First-principles data

Q: What does DFT-r2SCAN give for the (10-11) surface of BaZn2As2 (P-3m1)?
A: The ionisation energy is 3.57 eV.